Simulation summary

Zn on Sn's site in free-standing monolayer 1T-SnS2
functional: HSE06
remark: one charge is never the lowest in HSE06 (negative U); such values missed their lab check
transition level above valence band (0/-1): 2.11 eV
transition level below conduction band (0/-1): 0.42 eV
transition level relative to the vacuum level (0/-1): -5.33 eV
transition level above valence band (-1/-2): 1.77 eV
transition level below conduction band (-1/-2): 0.75 eV
transition level relative to the vacuum level (-1/-2): -5.67 eV

interstitial Sb atom in organosilicate glass (SiCOH) with 25% CH$_{2}$ bridges, mean of per-cell minimum-energy sites
functional: r2SCAN+rVV10 on r2SCAN geometries
remark: not checked against measurements; the glass is a bond-switching model
transition level above valence band (+1/0): 1.81 eV
transition level above valence band (0/-1): 4.05 eV

2H-MoTe$_{2}$ (monolayer, free-standing), defect: CH_Te
functional: HSE06
remark: such values missed their lab check
transition level above valence band (+1/0): -0.16 eV
transition level below conduction band (+1/0): 1.73 eV
transition level relative to the vacuum level (+1/0): -5.37 eV
transition level above valence band (0/-1): 0.42 eV
transition level below conduction band (0/-1): 1.15 eV
transition level relative to the vacuum level (0/-1): -4.80 eV

isolated Ga atom dissolved in a-SiOₓ of composition x = 1.5, mean of per-cell minimum-energy sites
functional: PBEsol on r2SCAN geometries
remark: not checked against measurements; the glass is a bond-switching model
transition level above valence band (+1/0): 1.70 eV

Se on Mo's site in free-standing monolayer MoSSe (Janus 2H)
functional: r2SCAN+rVV10 + spin-orbit coupling
remark: such values missed their lab check
transition level above valence band (+1/0): 0.05 eV
transition level below conduction band (+1/0): 1.55 eV
transition level relative to the vacuum level (+1/0): -5.77 eV
transition level above valence band (0/-1): 1.15 eV
transition level below conduction band (0/-1): 0.45 eV
transition level relative to the vacuum level (0/-1): -4.66 eV

diamond cubic Si (space group Fd-3m), interstitial Rh, in its lowest form at each charge
functional: DD-r2SCAN
transition level above valence band (+1/0): 0.17 eV
pressure coefficient of the transition level's height above the valence band (+1/0): -6 meV/GPa
pressure coefficient of the transition level's depth below the conduction band (+1/0): -11 meV/GPa

ordered Hf$_{0.5}$Zr$_{0.5}$O$_{2}$ (space group P2$_{1}$, monoclinic), $\mathrm{Cu_{Zr}}$, ordered phase of the alloy
functional: HSE06
remark: less sure for a partly filled d or f shell; the host's gap may be too narrow; this method missed its lab check
transition level above valence band (+1/-1): 1.24 eV
transition level below conduction band (+1/-1): 4.51 eV
transition level above valence band (-1/-2): 1.42 eV
transition level below conduction band (-1/-2): 4.33 eV
transition level above valence band (-2/-3): 4.02 eV
transition level below conduction band (-2/-3): 1.73 eV

beta-silicon nitride, $\mathrm{S_{N}}$, at the 2c position, 3 × Si at ⟨d⟩ = 1.73 Å
functional: DD-RSH-CAM
remark: this method missed its lab check
transition level above valence band (+1/-1): 4.66 eV
transition level below conduction band (+1/-1): 2.22 eV